Computed values

Within HSE, La on Ga's site in Ga3AlP4 (P-43m) (an ordered alloy) is found to have an only stable charge state of 0.00 e.
Within HSE, a Be dopant on a Cd site (Be(Cd)) in wurtzite cadmium(II) sulfide is found to have an only stable charge state of 0.00 e.
An Er dopant on a Sb site (Er(Sb)) in BiSbTe3 (P2/m, #10) (an ordered alloy) was studied in HSE (remark: this method missed its lab check), where its only stable charge state equals 0.00 e.
A Ca dopant on a Pb site (Ca(Pb)) in rocksalt lead monoselenide was studied in DD-RSH-CAM (remark: this method missed its lab check), where its only stable charge state equals 0.00 e.